First-principles data

When hexagonal Pd₂Si (10-10) on hexagonal Tm (10-11) is calculated with r2SCAN+rVV10, the ideal work of separation (W_sep) is 3.81 J/m2, the minimum interfacial distance is 2.69 Å and the contact potential across the interface is 1.39 eV.
When Pnma CaZrO3(001) on F-43m InSb(110) is calculated with r2SCAN+rVV10, the ideal work of separation (W_sep) is 0.515 J/m2, the minimum interfacial distance is 2.20 Å and the interface dipole potential is -0.965 eV.
We ran r2SCAN+rVV10 on cubic MgAu (100) on orthorhombic NiSi (011), lattice match 2 and found that its ideal work of separation (W_sep) is 2.54 J/m2, its minimum interfacial distance is 2.52 Å and its contact potential across the interface is 0.0668 eV.
We ran r2SCAN+rVV10 on body-centered tetragonal In (101) on PbFCl-type LaSF (001) (remark: this method failed a lab check: work of separation) and found that its ideal work of separation (W_sep) is 0.554 J/m2.
We ran r2SCAN+rVV10 on cubic LaN (100) on cubic GaAs (100) and found that its ideal work of separation (W_sep) is 1.48 J/m2 and its minimum interfacial distance is 1.99 Å.
When bcc W (110) on pyrochlore Ca₂Nb₂O₇ (110) is calculated with r2SCAN+rVV10 (remark: this method failed a lab check: work of separation), the ideal work of separation (W_sep) is 1.09 J/m2.
We ran r2SCAN+rVV10 on tetragonal HgI₂ (001) on anti-Ruddlesden-Popper Ca₄P₂O (001), lattice match 2 and found that its ideal work of separation (W_sep) is 0.604 J/m2, its minimum interfacial distance is 2.55 Å and its interface dipole potential is 1.37 eV.
When fluorite-type PtIn₂ (110) on chalcopyrite AgAlTe₂ (101) is calculated with r2SCAN+rVV10 (remark: this method failed a lab check: work of separation), the ideal work of separation (W_sep) is 0.896 J/m2.
We ran r2SCAN+rVV10 on B2 PrMg (100) on hexagonal WC (10-10), lattice match 2 and found that its ideal work of separation (W_sep) is 3.35 J/m2, its minimum interfacial distance is 2.35 Å and its contact potential across the interface is -2.90 eV.
When hexagonal Ta₂GaC (0001) on hexagonal BN (0001) is calculated with r2SCAN+rVV10 (remark: this method failed a lab check: work of separation), the ideal work of separation (W_sep) is 0.740 J/m2.
When Cc Cu2GeS3(010) on F-43m AlP(110) is calculated with r2SCAN+rVV10, the ideal work of separation (W_sep) is 1.89 J/m2, the minimum interfacial distance is 2.25 Å and the interface dipole potential is 0.395 eV.
We ran r2SCAN+rVV10 on cubic ZnGa₂O₄ (100) on rhombohedral LiCoO₂ (10-14), lattice match 2 and found that its ideal work of separation (W_sep) is 1.60 J/m2, its minimum interfacial distance is 1.90 Å and its interface dipole potential is -0.395 eV.